Calculated properties

AuInSe2 (space group I-42m, no. 121)
functional: r2SCAN+rVV10
mass density: 7.04 g cm⁻³
energy relative to competing phases: 16 meV atom⁻¹
cohesive energy (E_coh): 3.39 eV/atom

Cu2ZnGeS4 (CZGS) (space group Pc, no. 7)
functional: r2SCAN+rVV10
mass density: 4.46 g cm⁻³
energy relative to competing phases: -3 meV atom⁻¹
cohesive energy (E_coh): 3.85 eV/atom
experiment: Cu2ZnGeS4 (orthorhombic wurtz-stannite, Pmn21): density = 4.35 g/cm³ (calculated from X-ray cell)